At the PBEsol ΔSCF on r2SCAN+rVV10 geometries level, a surface C atom (bonded to 2 H and Si, and to C of the adsorbate; 1.5 Å below the adsorbate-free surface's top heavy atom) beside reacted CF2 (turned into CHF2 (with H from the slab, on C)) on CH3-terminated amorphous SiO2 (4.1 Si-CH3 nm⁻²) (coverage 0.69 per nm²) (remark: its lab check passed, but had no case like this; one small patch, and a learned potential made the glass; other products may be lower) shows a C 1s BE (vs. E_vac of the adsorbate-free surface, one-point calibration to experiment) of 289.44 eV.